First-principles data

Q: What does r2SCAN+rVV10 give for C14H20N2O10 in P-1?
A: The linear pressure coefficient of Eg is -69.9 meV/GPa, the computed dE_g/d ln V is 1.00 eV, the computed rate of change of the minimum vertical gap with the natural logarithm of volume is 0.70 eV and the inverse volume compressibility is 14.3 GPa.